| Crystal | Space group | Method | Result |
|---|---|---|---|
| C<sub>7</sub>H<sub>6</sub>ClNS | P-1 | r2SCAN+rVV10 | C<sub>45</sub> 2.3 GPa; C<sub>46</sub> 1.3 GPa; C<sub>56</sub> -0.7 GPa |
| C7H8MnN4O3 | P-1 | r2SCAN+rVV10 | C<sub>44</sub> 19.4 GPa; C<sub>55</sub> 14.6 GPa; C<sub>66</sub> 11.9 GPa; C<sub>14</sub> -0.7 GPa; C<sub>15</sub> 3.2 GPa; C<sub>16</sub> -1.4 GPa |